Computed values

1. β-silicon nitride, carbon substitutional on silicon paired with a carbon substitutional on silicon, charge -2, atom: C with 3 N at 1.45 to 1.50 Å and 1 C at 1.54 Å, part of the defect: r2SCAN ΔSCF (remark: such values missed their lab check) core-level C 1s binding-energy shift (relative to C on Si's site at charge 0) -2.69 eV, initial-state part of the C 1s shift (relative to C on Si's site at charge 0) -2.73 eV, final-state (screening) part of the C 1s shift (relative to C on Si's site at charge 0) 0.04 eV
2. dehydrated a-SiO<sub>2</sub> (strained, exposed Si sites, 1.4 free OH nm⁻²), C atom (bonded to 2 H, O and C) of intact adsorbed EtOH, coverage 0.69 per nm²: HSE06 ΔSCF on r2SCAN+rVV10 geometries (remark: not checked against measurements; one small patch, and a learned potential made the glass; the surface is metastable, as it has a lower form) core-level C 1s binding-energy shift (relative to C bonded to 2 H, O and C in gaseous EtOH) 1.31 eV
3. clean Mo(110) surface, C atom (in C3H7Si; bonded to 2 H, C and Si) of reacted Si(nPr)Cl3 (split into C3H7Si (on Mo) and 3 × Cl (on Mo)), coverage 0.89 per nm²: r2SCAN ΔSCF on r2SCAN+rVV10 geometries (remark: not checked against measurements; other products may be lower) core-level C 1s binding-energy shift (relative to C bonded to 2 H, C and Si in gaseous Si(nPr)Cl3, after adding the adsorbate-free surface's work function) -2.16 eV, initial-state part of the C 1s shift (relative to C bonded to 2 H, C and Si in gaseous Si(nPr)Cl3, after adding the adsorbate-free surface's work function) -0.05 eV, final-state (screening) part of the C 1s shift (relative to C bonded to 2 H, C and Si in gaseous Si(nPr)Cl3, after adding the adsorbate-free surface's work function) -2.11 eV
4. diamond cubic silicon [Fd-3m], carbon substitutional paired with a nickel interstitial defect, charge 0, atom: C with 4 Si at 2.00 to 2.02 Å, part of the defect: HSE06 ΔSCF on r2SCAN geometries (remark: such values missed their lab check; one k-point can split like atoms by about 0.3 eV) core-level C 1s binding-energy shift (relative to C on Si's site at charge 0) -0.13 eV
5. bare Si<sub>0.5</sub>Ge<sub>0.5</sub>(100) slab with surface dimers buckled in a p(2 × 2) pattern, C atom (bonded to 2 O and C) of intact adsorbed acetic acid, coverage 0.82 per nm²: PBEsol ΔSCF on r2SCAN+rVV10 geometries (remark: not checked against measurements; one random arrangement of the alloy; less sure, as electrons probably drifted into a level that the hole pulls down) core-level C 1s binding-energy shift (relative to C bonded to 2 O and C in gaseous AcOH) -1.97 eV
6. bare NiSi (010) substrate (Pnma axes, b < a, c), C atom (in C8H13Pt; bonded to 3 H and Pt; C-Pt 2.06 Å) of reacted Pt(MeCp)Me3 (split into C8H13Pt (on Si) and CH3 (on Si)), coverage 0.89 per nm²: r2SCAN ΔSCF on r2SCAN+rVV10 geometries (remark: not checked against measurements; the thin slab distorts; the surface is metastable, as it has a lower form; other products may be lower) core-level C 1s binding-energy shift (relative to C bonded to 3 H and Pt in gaseous Pt(MeCp)Me3, after adding the adsorbate-free surface's work function) -0.48 eV, initial-state part of the C 1s shift (relative to C bonded to 3 H and Pt in gaseous Pt(MeCp)Me3, after adding the adsorbate-free surface's work function) 1.59 eV, final-state (screening) part of the C 1s shift (relative to C bonded to 3 H and Pt in gaseous Pt(MeCp)Me3, after adding the adsorbate-free surface's work function) -2.07 eV
7. hydroxyl-covered anatase TiO<sub>2</sub>(001) with a terminal OH density of 4.7 × 10¹⁴ cm⁻², C atom (in C6H15O3Ti; bonded to H, O and 2 C; one of 2 alike) of the adsorbed product of the step O-Ti(OiPr)3* + H2O → O-Ti(OH)(OiPr)2* + iPrOH (earlier: Ti(OiPr)4 binds at O-H and loses OiPr as iPrOH), coverage 0.78 per nm²: HSE06 ΔSCF on r2SCAN+rVV10 geometries (remark: not checked against measurements; the real surface's full reconstruction is left out; the product may have lower forms) core-level C 1s binding-energy shift (relative to C bonded to H, O and 2 C in gaseous Ti(OiPr)4) -0.32 eV
8. clean Ta(110) surface, C atom (in C8H10O2Ru; bonded to 3 C and Ru; one of 2 alike) of the adsorbed product of the step Ru(dmbd)(CO)3 → Ru(dmbd)(CO)2* + CO* (dmbd = 2,3-dimethylbutadiene), coverage 0.81 per nm²: PBEsol ΔSCF on r2SCAN+rVV10 geometries (remark: not checked against measurements; the product may have lower forms; a charge-transfer final state, so the main line may lie higher) core-level C 1s binding-energy shift (relative to C bonded to 3 C and Ru in gaseous Ru(dmbd)(CO)3, after adding the adsorbate-free surface's work function) -1.37 eV
9. SiO<sub>2</sub> film on (11-20)-oriented 4H-SiC, C atom (bonded to 4 Si at 1.86 to 1.88 Å; 3.1 Å from the defect's centre; 5.3 Å into the 4H-SiC from the interface) at a C vacancy (charge 0; 3.8 Å into the 4H-SiC from the interface) in a stack: PBEsol ΔSCF on HSE06 geometries (remark: atoms' shifts narrowly missed their lab check; one small model of the interface) core-level C 1s binding-energy shift (relative to the mean line inside the 4H-SiC without the defect) -0.12 eV, initial-state part of the C 1s shift (relative to the mean line inside the 4H-SiC without the defect) -0.07 eV, final-state (screening) part of the C 1s shift (relative to the mean line inside the 4H-SiC without the defect) -0.05 eV
10. amorphous HfO2 with 6.7 OH per nm², C atom (bonded to 3 H and Al; C-Al 1.96 Å) of intact adsorbed AlMe3, coverage 0.84 per nm²: PBEsol ΔSCF on r2SCAN+rVV10 geometries (remark: not checked against measurements; one small patch, and a learned potential made the glass; a bond of the surface opens) core-level C 1s binding-energy shift (relative to C bonded to 3 H and Al in gaseous AlMe3) -1.73 eV
11. amorphous Al<sub>2</sub>O<sub>3</sub> with a surface OH density of 7.2 nm⁻², C atom (bonded to 3 H and N; one of 2 alike) of intact adsorbed 1,3-dimethylimidazol-2-ylidene, coverage 0.90 per nm²: PBEsol ΔSCF on r2SCAN+rVV10 geometries (remark: not checked against measurements; one small patch, and a learned potential made the glass; the surface is metastable, as it has a lower form) core-level C 1s binding-energy shift (relative to C bonded to 3 H and N in gaseous IMe) -0.10 eV
12. bare RuAl(110), C atom (bonded to 3 H and N) of intact adsorbed HNEtMe, coverage 1.00 per nm²: PBEsol ΔSCF on r2SCAN+rVV10 geometries (remark: not checked against measurements) core-level C 1s binding-energy shift (relative to C bonded to 3 H and N in gaseous HNEtMe, after adding the adsorbate-free surface's work function) -0.82 eV
13. bare Rh(111), C atom (bonded to 2 H and 2 C; one of 2 alike) of intact adsorbed Ru(EtCp)2, coverage 1.01 per nm²: r2SCAN ΔSCF on r2SCAN+rVV10 geometries (remark: not checked against measurements; partly dissociated, with a bond stretched by over 18%) core-level C 1s binding-energy shift (relative to C bonded to 2 H and 2 C in gaseous Ru(EtCp)2, after adding the adsorbate-free surface's work function) -0.36 eV, initial-state part of the C 1s shift (relative to C bonded to 2 H and 2 C in gaseous Ru(EtCp)2, after adding the adsorbate-free surface's work function) 1.41 eV, final-state (screening) part of the C 1s shift (relative to C bonded to 2 H and 2 C in gaseous Ru(EtCp)2, after adding the adsorbate-free surface's work function) -1.77 eV
14. clean Pt(111) surface, C atom (in C2H6N; bonded to 3 H and N; one of 2 alike) of the adsorbed product of the step SiMe3(NMe2) → SiMe3* + NMe2*, coverage 0.94 per nm²: RPBE ΔSCF on r2SCAN+rVV10 geometries (remark: not checked against measurements; the program warned about the relaxation's electronic state; the product may have lower forms) core-level C 1s binding-energy shift (relative to C bonded to 3 H and N in gaseous SiMe3(NMe2), after adding the adsorbate-free surface's work function) -0.76 eV
15. bare AlN(10-10), C atom (bonded to 2 O, and to N of the surface) of intact adsorbed CO2, coverage 1.08 per nm²: PBEsol ΔSCF on r2SCAN+rVV10 geometries (remark: not checked against measurements; less sure, as electrons probably drifted into a level that the hole pulls down) core-level C 1s binding-energy shift (relative to C bonded to 2 O in gaseous CO2) -3.35 eV
16. Ru(0001)-(2×2) with 0.25 ML of O in hcp sites, C atom (bonded to H, 2 C and Hf; one of 5 alike) of intact adsorbed HfCp(NMe2)3, coverage 0.99 per nm²: PBEsol ΔSCF on r2SCAN+rVV10 geometries (remark: not checked against measurements) core-level C 1s binding-energy shift (relative to C bonded to H, 2 C and Hf in gaseous HfCp(NMe2)3, after adding the adsorbate-free surface's work function) -0.10 eV